First-principles data

Formula; Space group; Functional; Remark; Result
tetragonal FePd (101)/cubic Mg2Ge (111); -; r²SCAN+rVV10 with HSE06 band edges; this method failed a lab check: a barrier's change between two metals on one substrate; "electron Schottky barrier -0.00147 eV; hole Schottky barrier 0.423 eV"
bcc V (100)/tetragonal WSi2 (001) interface; -; r²SCAN+rVV10; -; "separation work 5.31 J/m2; shortest interatomic distance across the interface 2.35 angstrom; work function difference (V minus WSi2) -0.851 eV"
P42/mbc SeO2(100) on P3221 SiO2(10-10); -; r²SCAN+rVV10; -; shortest interatomic distance across the interface 1.64 angstrom
L21 Co2MnGe (110)/β-ZrMo2O8 (001); -; r²SCAN+rVV10 with HSE06 band edges; this method failed a lab check: a barrier's change between two metals on one substrate; "electron Schottky barrier 0.646 eV; hole Schottky barrier 3.68 eV"
β′-NbRu (110)/orthorhombic HfTe5 (021) interface; -; r²SCAN+rVV10; -; "separation work 2.29 J/m2; shortest interatomic distance across the interface 2.64 angstrom; work function difference (NbRu minus HfTe5) -0.0677 eV"
PtS2 on ZrS2; -; r²SCAN+rVV10; -; "interlayer binding energy 14.2 meV/Å²; vdW gap width 3.30 angstrom; interface dipole barrier -0.0418 eV"
fluorite-type PtIn2 (111)/hexagonal Mg (0001) interface; -; r²SCAN+rVV10; -; "separation work 1.46 J/m2; shortest interatomic distance across the interface 2.76 angstrom; work function difference (PtIn2 minus Mg) 0.342 eV"
Ag2AlGaTe4; I-4; r²SCAN; -; "calculated density 5.56 g cm⁻³; ΔE vs. competing phases 1 meV/atom; energy of cohesion 3.04 eV atom⁻¹"
cubic C (100)/monoclinic HfZrO4 (001) [ferroelectric hafnia (100)] interface; -; r²SCAN+rVV10; -; "separation work 2.91 J/m2; shortest interatomic distance across the interface 1.43 angstrom; potential step due to the interface dipole 1.44 eV"
monolayer arsenene/Au (100) interface; -; r²SCAN+rVV10; -; "unrelaxed work of separation W_sep 0.925 J/m2; height of the monolayer above the substrate surface 2.47 angstrom; contact work function 5.18 eV; vacuum level change (sheet-covered minus bare surface) -0.796 eV"
trigonal SnSe2 (0001)/triclinic Bi4O7 (010) interface; -; r²SCAN+rVV10; -; "separation work 0.261 J/m2; shortest interatomic distance across the interface 3.47 angstrom; potential step due to the interface dipole 1.21 eV"
Fm-3m Ag(100) on I-42m Cu2CdSnTe4(001); -; r²SCAN+rVV10; -; "shortest interatomic distance across the interface 2.71 angstrom; potential step due to the interface dipole -0.505 eV"